Calculated properties

HSE06 on r2SCAN geometries run on amorphous InGaZnO4, O atom (neighbours Zn at 1.94 Å (which has 4 O), Zn at 2.00 Å (5 O), Zn at 2.03 Å (5 O), In at 2.29 Å (6 O); 3.51 Å from the defect) at an O vacancy holding one H (charge -1; as H on metal; the missing O was bonded to 1 In, 1 Ga and 1 Zn; nearest metals Ga at 1.8 Å, Zn at 2.1 Å, In at 2.6 Å, Zn at 2.7 Å and Zn at 3.3 Å) (remark: such values missed their lab check; a learned potential made the glass; it may ionize in a larger cell; metals trap two of the electrons, and in HSE06 such forms are almost never as stable as charge +1; includes a lasting rearrangement of the glass) finished: oxygen-17 quadrupolar coupling C_Q = 3.11 MHz, quadrupolar asymmetry parameter ηQ = 0.11